hydroxylated β-Ga2O3(010), with 5.8 terminal OH and 5.8 bridging OH per nm², surface O atom (bonded to H and Ga, and to Zr of the adsorbate; accepting an H bond from O; 0.6 Å below the adsorbate-free surface's top heavy atom) beside the adsorbed product of the step O-H* + Zr(NMe2)4 → O-Zr(NMe2)3* + HNMe2, coverage 0.73 per nm² by PBEsol ΔSCF on r²SCAN+rVV10 geometries (remark: its lab check passed, but had no case like this; the product may have lower forms) => binding energy E_b of the oxygen 1s level with respect to the vacuum level of the surface without adsorbates (calibrated to one measured line) 536.33 eV, O 1s core-level shift with respect to the substrate line 0.56 eV
InGaZnO4 in the amorphous phase, O atom (neighbours In at 2.06 Å (which has 4 O), In at 2.07 Å (4 O), In at 2.17 Å (6 O); 2.48 Å from the defect) at an O vacancy (charge +2; the missing O was bonded to 3 In; nearest metals In at 2.1 Å, In at 2.2 Å, In at 2.4 Å, Ga at 3.2 Å and In at 3.3 Å) by HSE06 ΔSCF on r²SCAN geometries (remark: not checked against measurements; a learned potential made the glass; without the cell's charged background, about 0.2 eV higher per unit of positive charge) => O 1s chemical shift in binding energy, referenced to the average of all O sites in the defect-free film 0.26 eV
α-cristobalite SiO2(101) with 4.9 single silanols per nm², band of the Si-O stretch of OH bonded to Si (mixed with the motion of the slab's own bonds; one mode per cell) at the reacting site after the step O-Hf(OMe)3* + H2S → O-Hf(OMe)2(SH)* + MeOH (earlier: Hf(OMe)4 monomer binds at O-H and loses OMe as MeOH), 1.6 nm² cell by r²SCAN+rVV10 (remark: not checked against measurements; the product may have lower forms) => infrared band strength per cell for out-of-plane polarisation 24 km/mol
4H-SiC, Al-on-Si substitution neighboring a Be-on-Si substitution, 4H polytype, charge -1, spin 1, on the hexagonal site of Si and the hexagonal site of Si, about C1 symmetry, nucleus: C with 2 Si at 1.84 to 1.85 Å, 1 Be at 1.85 Å and 1 Al at 2.00 Å, 3.2 Å from the atom with the most spin by r²SCAN on HSE06 geometries (remark: the ground state is unsure; in a test radical the isotropic part was over 25% off the all-electron value) => ¹³C Fermi contact term a 34.4 MHz, dipolar ¹³C hyperfine coupling constant T (A∥ = a_iso + 2T) 16.4 MHz
amorphous oxide of In and Ga in the atomic ratio 1:5, Ga atom (with a share of the trapped electrons; neighbours O at 1.89, 2.05 and 2.08 Å; H at 2.08 Å; nearest metal Ga at 2.77 Å; 1.44 Å from the defect) at an O vacancy holding one H (charge -1; as H on metal; the missing O was bonded to 4 Ga; nearest metals Ga at 1.4 Å, Ga at 1.8 Å, Ga at 2.3 Å, Ga at 2.5 Å and Ga at 3.3 Å) by LAK ΔSCF on r²SCAN geometries (remark: not checked against measurements; a learned potential made the glass; it may ionize in a larger cell; metals trap two of the electrons, and in HSE06 such forms are almost never as stable as charge +1; without the cell's charged background, about 0.2 eV higher per unit of positive charge) => Ga 2p chemical shift in binding energy, referenced to the average of all Ga sites in the defect-free film -0.77 eV
5-coordinated surface site of ScF3 (100), ligand transfer F* + TiCl4 → Cl* + TiFCl3, which hands Cl to a top Sc atom (originally bonded to 5 F), periodic surface cell, 1.62 nm² in area by r²SCAN+rVV10 (remark: not checked against measurements) => energy of the most stable bound state found, relative to the separated reactants -1.98 eV, E(separated products) − E(most strongly bound state found) 1.80 eV
elementary step cyclo[C(CHCH)CH(O)CHCHCH]* + O* -> cyclo[C(CHC)CH(O)CHCHCH]* + OH* on the Rh(100) surface by optB88-vdW//rev-vdW-DF2 (remark: the same calculation in rev-vdW-DF2 missed its lab check) => barrier height from the separately adsorbed reactants 0.85 eV
C-type Sc2O3, Co-on-Sc substitution, site 8a, first coordination shell 6 × O, average site–O distance 2.12 Å by DD-RSH-CAM => d_min(Co–O), q = 0 2.04 Å, off-centre displacement of the Co atom at charge 0 0.00 Å, d_min(Co–O), q = -1 2.17 Å, off-centre displacement of the Co atom at charge -1 0.00 Å
bare Ir(111), band of the up-and-down vibration of H bonded to three Ir (one mode per cell) at the reacting site after the step Ru(EtCp)2 → C14H17Ru* + H* (Ru(EtCp)2 dissociates at a C-H bond of an ethyl's CH3), 1.0 nm² cell by DFT (PBEsol) (remark: such values missed their lab check in r2SCAN+rVV10; the product may have lower forms) => harm. freq. 1180 1/cm
monoclinic HfO2(-111) hydroxylated to 2.3 bridged and 2.3 terminal OH groups/nm², Br atom (bonded to Hf of the surface; accepting an H bond from O) of reacted SiBr4 (split into Br3Si (on Hf and O) and Br (on Hf)), surface coverage 0.76 nm⁻² by r²SCAN ΔSCF on r²SCAN+rVV10 geometries (remark: not checked against measurements; other products may be lower) => Br 3d5/2 core-level shift (CLS) from the line of Br bound to Si in gas-phase SiBr4 -3.55 eV, ΔBE_initial(Br 3d5/2) vs. Br bonded to Si in SiBr4(g) -2.34 eV, electronic relaxation part of the bromine 3d5/2 XPS shift, referenced to Br attached to Si in SiBr4 vapour -1.21 eV
amorphous oxide of Ga and Zn in the atomic ratio 1:2, O atom (bonded to 3 Ga; 2.83 Å from the defect) at an O vacancy with one H 4.0 Å away (charge -1; as H on metal; the missing O was bonded to 1 Ga and 2 Zn; the metals nearest to the vacant site are Zn at 1.4 Å, Zn at 1.7 Å, Ga at 2.1 Å, Ga at 3.1 Å and Zn at 3.2 Å) by DFT (r2SCAN) (remark: such values missed their lab check; a learned potential made the glass; metals trap two of the electrons, and in HSE06 such forms are almost never as stable as charge +1) => ¹⁷O quadrupole coupling constant (C_Q) 5.66 MHz, electric field gradient asymmetry parameter 0.48
a-InGaZnO (In:Ga:Zn = 3:1:2), O atom (neighbours Zn at 1.89 Å (which has 4 O), Zn at 1.97 Å (4 O), In at 2.35 Å (6 O), In at 2.40 Å (6 O)), pristine, quenched model 7, 1 eV broadening, energies calibrated against the measured ZnO peak by r²SCAN with half a core hole (remark: not checked against measurements; a learned potential made the glass) => maximum cross-section σ_max of the 1st of 3 O K-edge absorption peaks 0.93 Mb, absolute height of the 2nd of 3 peaks in the oxygen K-edge absorption spectrum 1.01 Mb, O K-edge absorption cross section at the 3rd of 3 peaks 0.44 Mb